{"compound": "ZnPd", "space_group": "Pmmn, #59", "method": "HISS", "average DOS within approximately ±0.2 eV of the Fermi level [states/eV per atom]": 0.223, "avg. Fermi velocity v_F [10⁵ m/s]": 11.74}
{"compound": "Pb2CuLiCl6", "space_group": "R3, #146", "method": "PBEsol", "ΔH_f [eV per atom]": -1.14}
{"compound": "C28H26Pb2", "space_group": "P-1, #2", "method": "PBEsol+D3(BJ)", "m_e* [m_e]": 2.52}
{"compound": "Zn4Cd2STe2Se3", "space_group": "Cm, #8", "system": "(001) in-plane biaxial strain of -1%", "method": "PBEsol", "volume [Å³ per atom]": 25.1}
{"compound": "SrLa2Ag3Au3", "space_group": "P-62m", "system": "on the lattice of SrLa2Cu3Ag3", "method": "r2SCAN", "average nearest-neighbor distance [Å]": 2.822, "average nearest-neighbor distance at the 3-coordinate Au site [Å]": 2.619}
{"compound": "In4Al4Cr3", "space_group": "Cm, #8", "method": "r2SCAN", "remark": "not the ground state", "average DOS within approximately ±0.4 eV of the Fermi level [states/eV per atom]": 0.510, "spin polarization near the Fermi level [%]": 0.63, "maximum local spin moment [Bohr magnetons]": 3.610}
{"compound": "Mn5WSc4", "space_group": "P4/mmm, #123", "system": "ferromagnetic (100) planes stacked antiferromagnetically", "method": "HSE06", "calculated E_g [eV]": 0.00}
{"compound": "PbSi4", "space_group": "Imm2, #44", "method": "PET-OMAD-S (machine-learned potential)", "lowest optical-branch frequency at the BZ center (negative for an imaginary mode) [cm^-1]": 42.47}
{"compound": "Al4GaN2As3", "space_group": "I-4m2, #119", "method": "r²SCAN-L", "calculated E_g [eV]": 0.00}
{"compound": "Ni2RhTa", "space_group": "P4/mmm, #123", "method": "HSE06", "lowest optical-branch frequency at the BZ center (negative for an imaginary mode) [cm^-1]": 110.7}
{"compound": "SnCd2S2Te", "space_group": "I4/mmm, #139", "system": "lattice fixed to that of Pb2SnS2Te", "method": "HSE06", "calculated E_g [eV]": 0.00}
{"compound": "Ga2CuPS2", "space_group": "I-4m2, #119", "system": "+4.5% strain applied along the [001] axis", "method": "TM", "remark": "doubtful: the cell isn't fully relaxed", "volume [Å³ per atom]": 19.2}